Within the study of a defect (r2SCAN+rVV10, against HSE06's band edges), H(i) in GeSi8C9 [P63cm, no. 185] is found to have a formation energy of interstitial H⁺ with the Fermi level at the valence band maximum of 1.34 eV and a defect formation energy at mid-gap under the most favorable growth conditions of 2.81 eV.
H(i) in Sr5Bi2Sb2 [Cmce, no. 64] was studied in r2SCAN+rVV10, against HSE06's band edges, where its formation energy of interstitial H⁺ with the Fermi level at the valence band maximum equals 1.04 eV.
Interstitial H in IrSbTe [P213] was studied in r2SCAN+rVV10, against HSE06's band edges, where its formation energy of interstitial H⁺ with the Fermi level at the valence band maximum equals 0.52 eV.
H(i) in Ca4SnSe2S3 [P4/nmm, no. 129] was studied in r2SCAN, against HSE06's band edges, where its formation energy of interstitial H⁺ with the Fermi level at the valence band maximum equals 2.16 eV.
H(i) in AgAsSe [Pnma, no. 62] was studied in r2SCAN+rVV10, against HSE06's band edges, where its formation energy of interstitial H⁺ with the Fermi level at the valence band maximum equals 1.53 eV.
H(i) in BeSiAs2 [Pna21, no. 33] was studied in r2SCAN, against HSE06's band edges, where its formation energy of interstitial H⁺ with the Fermi level at the valence band maximum equals 1.49 eV.
H(i) in CsTbS2 [P63/mmc, no. 194] was studied in the study of a defect (r2SCAN+rVV10, against HSE06's band edges), where its formation energy of interstitial H⁺ with the Fermi level at the valence band maximum equals -0.03 eV and its defect formation energy at mid-gap under the most favorable growth conditions equals 1.50 eV.
Within r2SCAN+rVV10, against HSE06's band edges, interstitial H in Cu2BeGeSe4 [I-4] is found to have a formation energy of interstitial H⁺ with the Fermi level at the valence band maximum of 1.25 eV.
Within r2SCAN+rVV10, against HSE06's band edges, H(i) in PdSiS [Pca21, no. 29] is found to have a formation energy of interstitial H⁺ with the Fermi level at the valence band maximum of 0.78 eV.
Within r2SCAN, against HSE06's band edges, H(i) in ScZnPO [R-3m, no. 166] is found to have a formation energy of interstitial H⁺ with the Fermi level at the valence band maximum of 1.69 eV.
Interstitial H in Pb2Te3 [C2/c] was studied in r2SCAN+rVV10, against HSE06's band edges, where its formation energy of interstitial H⁺ with the Fermi level at the valence band maximum equals 1.04 eV.
Within r2SCAN+rVV10, against HSE06's band edges, H(i) in TlYTeSe [R-3m, no. 166] is found to have a formation energy of interstitial H⁺ with the Fermi level at the valence band maximum of 1.78 eV.
Interstitial H in Sr2Nb2SiO7 [Pca21] was studied in r2SCAN, against HSE06's band edges, where its formation energy of interstitial H⁺ with the Fermi level at the valence band maximum equals 1.48 eV.
H(i) in YZnAsO [R-3m, no. 166] was studied in r2SCAN, against HSE06's band edges, where its formation energy of interstitial H⁺ with the Fermi level at the valence band maximum equals 1.70 eV.
Within r2SCAN, against HSE06's band edges, H(i) in HgCdTeSe [R3m, no. 160] is found to have a formation energy of interstitial H⁺ with the Fermi level at the valence band maximum of 0.92 eV.
H(i) in LiTlBa2Te3 [Cmce, no. 64] was studied in r2SCAN+rVV10, against HSE06's band edges, where its formation energy of interstitial H⁺ with the Fermi level at the valence band maximum equals 0.92 eV.
H(i) in orthorhombic Cu4SnS4 was studied in r2SCAN, against HSE06's band edges, where its formation energy of interstitial H⁺ with the Fermi level at the valence band maximum equals 0.88 eV.
Within the study of a defect (r2SCAN+rVV10, against HSE06's band edges), H(i) in K3GeTe3 [C2/c, no. 15] is found to have a formation energy of interstitial H⁺ with the Fermi level at the valence band maximum of 0.61 eV and a defect formation energy at mid-gap under the most favorable growth conditions of 1.59 eV.
Within r2SCAN, against HSE06's band edges, H(i) in cubic InN is found to have a formation energy of interstitial H⁺ with the Fermi level at the valence band maximum of -0.11 eV.
Interstitial H in Hg2CdTeSe2 [Cmc21] was studied in r2SCAN+rVV10, against HSE06's band edges, where its formation energy of interstitial H⁺ with the Fermi level at the valence band maximum equals 0.72 eV.
Interstitial H in CaPbMg14Te16 [P-4m2] was studied in r2SCAN, against HSE06's band edges, where its formation energy of interstitial H⁺ with the Fermi level at the valence band maximum equals 1.44 eV.
H(i) in HgCd4S5 [R3m, no. 160] was studied in r2SCAN, against HSE06's band edges, where its formation energy of interstitial H⁺ with the Fermi level at the valence band maximum equals -0.05 eV.